According to HSE06, the (1 0 5) facet of Ba<sub>5</sub>TeSe<sub>4</sub> [Immm] (Ba<sub>5</sub>TeSe<sub>4</sub> termination above Ba<sub>5</sub>TeSe<sub>4</sub>, from the bulk band edges) has a valence band maximum below the vacuum level of 4.77 eV.